Calculated properties

[PET-OMat-S+D3(BJ) (machine-learned potential)] Mo2S2SeTe (Cm, monoclinic): volume = 19.4 A^3/atom
[DFT-PBE] ZrWN2 (P-6m2, hexagonal), (11-20) surface, film 3.7 angstroms in thickness: near-Fermi-level density of states (DOS, window half-width ≈ 0.2 eV) = 0.495 states/eV per atom
[DFT-PBEsol] CuMnSb (I-4m2): cell parameter a = 4.236 angstrom, length of lattice vector c = 5.945 angstrom
[DFT-PBE] Ta2GeTe (Imm2), (010) surface, 3.6 Å film: calculated bandgap = 0.00 eV
[DFT-PBE] ScNbSi2 (Pmn21, orthorhombic) (remark: doubtful: it includes the strain energy of another functional's geometry): E_f = -0.74 eV per atom
[DFT-PBE] HfSnZrTiS8 (P2/m, monoclinic): near-Fermi-level density of states (DOS, window half-width ≈ 0.4 eV) = 0.123 states/eV per atom
[optB86b-vdW] BP, Si substituting for B in a sheet, 1 in 16: electron affinity (EA) = 4.80 eV
[DFT-PBEsol] Na2MnCl4 (Pbam, orthorhombic): calculated largest energy gap near the Fermi level = 1.783 eV, calculated energy of the lowest unoccupied state relative to the highest occupied state = 1.783 eV
[DFT (r2SCAN)] AlBN2 (Cm, monoclinic): cell parameter a = 11.30 angstrom, lattice parameter b = 2.662 angstrom, length of lattice vector c = 4.871 angstrom, theoretical density = 3.156 g/cm³, average nearest-neighbor distance = 1.584 angstrom, conventional unit-cell parameter β = 109.0 deg
[DFT (r2SCAN)] wurtzite zinc sulfide (P63mc, hexagonal), Li_{i}^{0}, 36-atom simulation cell: largest displacement of a host atom = 0.139 angstrom
[PBE+D3(BJ)] Be2TeSe (P-4m2, tetragonal) (remark: doubtful: it includes the strain energy of another functional's geometry): mixing enthalpy with respect to F-43m BeTe and F-43m BeSe = 37.95 meV per atom
[DFT-PBE] Ta5NbB4 (P4/m, tetragonal): E_f = -0.67 eV per atom